crystal, space group, method, remark, cell volume per atom [Å³/atom]
V3C, "Pnma, #62", PBEsol, -, 10.7
Sc4In4Te3Se5, "Cm, #8", PBEsol, -, 26.2
VFe4AlSi2, "R-3m, #166", PBEsol, -, 10.6
PdZn5, Cmmm, PET-MAD-S 1.6 (machine-learned potential), -, 14.0
Sc2Au2Zn3, "C2/m, #12", r2SCAN+rVV10, -, 17.3
Y2FeGa6, "Fm-3m, #225", HSE06, doubtful, 18.5
Sr2Ni4SiGe, "P2_1/m, #11", PBEsol, -, 18.4
YPt2Ge, "Pnma, #62", MACE-MPA-0 (machine-learned potential), -, 18.5
CrP4, "C2/c, #15", MACE-MPA-0 (machine-learned potential), -, 14.6
MgCd3Pt6Si2, "R3m, #160", PBEsol, -, 16.3
PdCuO2, R-3m, r2SCAN, "doubtful: a missing or small moment may come from starting with too little spin, or none", 11.1
Si5GeC2Sn2, "Cm, #8", MACE-MPA-0 (machine-learned potential), -, 18.8